Calculated properties

Within r2SCAN, Cu5Ca (R32) is found to have a width of hyperbolic range of 0.00 eV and a mean interband ε2 from 800 to 2500 nm of 44.
Ni12ScB6 (R-3m) was studied in r2SCAN, where its width of hyperbolic range equals 0.00 eV and its mean interband ε2 from 800 to 2500 nm equals 44.
In4PdLa5 (P4/mmm) was studied in r2SCAN, where its width of hyperbolic range equals 0.00 eV and its mean interband ε2 from 800 to 2500 nm equals 35.
Ga4Ni5Mg (P4/mmm) was studied in r2SCAN, where its width of hyperbolic range equals 0.00 eV and its mean interband ε2 from 800 to 2500 nm equals 15.
Within r2SCAN, Ga4PtIrSc2 (Amm2) is found to have a width of hyperbolic range of 0.00 eV and a mean interband ε2 from 800 to 2500 nm of 27.
Within r2SCAN, ZnPt3Sr2As4 (P-4m2) is found to have a width of hyperbolic range of 0.00 eV and a mean interband ε2 from 800 to 2500 nm of 29.
Within r2SCAN, Al5Ni3Sc2 (Cmc21) is found to have a width of hyperbolic range of 0.00 eV and a mean interband ε2 from 800 to 2500 nm of 40.
Within r2SCAN, Ga4Au4Mg5 (I4/m) is found to have a width of hyperbolic range of 0.00 eV and a mean interband ε2 from 800 to 2500 nm of 69.
Within r2SCAN, Sr2Pd4Si3 (Cmce) is found to have a width of hyperbolic range of 0.00 eV and a mean interband ε2 from 800 to 2500 nm of 35.
In6MgCa (P-6m2) was studied in r2SCAN, where its width of hyperbolic range equals 0.00 eV and its mean interband ε2 from 800 to 2500 nm equals 77.
Within r2SCAN, Cu6In (R-3) is found to have a width of hyperbolic range of 0.00 eV and a mean interband ε2 from 800 to 2500 nm of 23.
Within r2SCAN, Ga5Rh4Nb (P4/mmm) is found to have a width of hyperbolic range of 0.00 eV and a mean interband ε2 from 800 to 2500 nm of 35.